DFT results

Formula, Symmetry, System, Theory, Remark, Result
MgZnCd2S2Se2, Pm, -, DFT (LDA), -, ΔH_f -0.79 eV atom⁻¹
orthorhombic WNiB, #63, -, PET-OMat-S (machine-learned potential), -, bulk modulus B 280 GPa
rhombohedral HfNbSiN, #160, -, MACE-MPA-0 (machine-learned potential), -, elastic stiffness c44 62.69 GPa; Voigt-Reuss-Hill Poisson ratio ν_VRH 0.352; longitudinal acoustic velocity (polycrystalline average) 4.998 km s⁻¹; shear sound speed (polycrystalline) 2.386 km s⁻¹; Debye temperature Θ_D from the average sound velocity 328.0 K
monoclinic AgBi2PO6, #10, -, DFT-HSE06, -, ΔH_f -0.37 eV atom⁻¹
Mn2PtGe, P4/mmm, -, SevenNet-0 (machine-learned potential), -, volume per atom 14.8 Å3/atom
triclinic BeZnPb2P2As2, #1, -, DFT-PBEsol, -, D(E) averaged from about 0.4 eV below to about 0.4 eV above E_F 0.095 states/eV per atom
tetragonal Ti6Fe4ZnIn, #139, -, DFT-PBEsol, -, ΔH_f -0.35 eV atom⁻¹
rhombohedral CsLaO2, #160, -, revTPSS, -, computed minimum direct band gap 3.145 eV
orthorhombic In5Sb3Te3, #25, -, HLE16, doubtful: the gap is so narrow that the bands may be crossed or inverted, computed electronic band gap 0.07 eV
BaPbI, R-3m, +3% uniaxial strain along [11-20], rVV10, without LO-TO splitting, highest Γ-point phonon frequency 112 1/cm
orthorhombic Na4Au2PAs, #38, -, PBEsol+D3(BJ)-ATM+SOC, without LO-TO splitting, highest Γ-point phonon frequency 345 1/cm
hexagonal LaCuP, #194, -, DFT-PBEsol, -, bulk modulus B 108 GPa
tetragonal NaCuHgSnS4, #82, with the lattice vectors of AgCuHgSnS4, DFT-r2SCAN, -, ⟨d_NN⟩ 2.368 Å; average distance from the Na site to its 4 nearest neighbors 2.620 Å
tetragonal Ba4SbTe2Cl, #139, -, mBEEF, -, ΔH_f -1.97 eV atom⁻¹
CsCl-type NiAl, -, "[110], [001] shear strain component = +3%", DFT-r2SCAN, -, ⟨d_NN⟩ 2.444 Å; minimum first-shell coordination distance d_min of Ni 2.444 Å; longest Ni bond length in the first coordination shell 2.514 Å
cubic RuPdP, #216, -, DFT (LDA), -, computed electronic band gap 0.00 eV
ScInGa2N4, Cm, -, DFT-r2SCAN, -, density ρ 6.769 g/cm³; ⟨d_NN⟩ 2.123 Å; length of lattice vector a 10.33 Å; cell parameter along the b axis 3.129 Å; lattice parameter c 5.472 Å; interaxial angle β in the conventional cell 99.78 degrees
rhombohedral MgB2GeO6, #148, biaxially strained by +1.5% in the (11-20) plane, DFT-r2SCAN, -, length of lattice vector a 4.618 Å; lattice parameter c 14.62 Å; density ρ 4.002 g/cm³; ⟨d_NN⟩ 1.504 Å; minimum first-shell coordination distance d_min of B 1.376 Å; longest B bond length in the first coordination shell 1.381 Å
trigonal Hf3S2Se3Te, #156, biaxially strained by -1.6% in the (0001) plane, optB88-vdW, -, D(E) averaged from about 0.2 eV below to about 0.2 eV above E_F 0.179 states/eV per atom
CsTiO6I, P312, -2% biaxial strain in the (0001) plane, r2SCAN+D3(BJ), -, ε_s 9.1
NaCdPS4, I-4, -, mBJ, -, hole effective mass (harmonic mean over directions) 2.422 m_e
HfTiSi, P4/nmm, +2.4% uniaxial strain along [110], DFT-PBEsol, -, "D(E) averaged from about 0.2 eV below to about 0.2 eV above E_F 0.805 states/eV per atom; energy relative to the unstrained structure 6.339 meV per atom; σ (uniaxial, tension positive) 5.198 GPa"
rhombohedral ScAsS3, #161, -, DFT-PBEsol, -, bulk modulus B 24 GPa
hexagonal Sc2N, #186, -, r2SCAN+SOC, -, D(E) averaged from about 0.2 eV below to about 0.2 eV above E_F 0.706 states/eV per atom
cubic ZrNi4Au, #216, -, PET-OMat-S (machine-learned potential), -, longitudinal acoustic velocity (polycrystalline average) 5.239 km s⁻¹; shear sound speed (polycrystalline) 2.834 km s⁻¹; Debye temperature Θ_D from the average sound velocity 397.9 K
Al3PSb2, I-4m2, -0.5% biaxial strain in the (110) plane, AM05, -, computed minimum direct band gap 0.800 eV
orthorhombic AlInSbBi, #25, -, DFT-r2SCAN, -, length of lattice vector a 4.549 Å; cell parameter along the b axis 4.573 Å; lattice parameter c 6.474 Å; density ρ 5.827 g/cm³; ⟨d_NN⟩ 2.754 Å
delafossite AgAlO2, #166, biaxially strained by +1.5% in the (10-10) plane, DFT-r2SCAN, -, ε_⊥ (normal to the (10-10) plane) -0.713 %
PdNi2Sn4, R-3m, -, MACE-MPA-0 (machine-learned potential), -, volume per atom 19.8 Å3/atom
hexagonal MoH, #194, -, DFT (LDA), -, D(E) averaged from about 0.4 eV below to about 0.4 eV above E_F 0.478 states/eV per atom
trigonal CdZnSSe, #156, -, vdW-DF-cx, -, volume per atom 23.7 Å3/atom
orthorhombic Sc2Co3Ir3B4, #65, -, DFT-HSE06, doubtful: it relaxed to a cell whose proportions differ from the given one's by over 8%, ΔH_f -0.54 eV atom⁻¹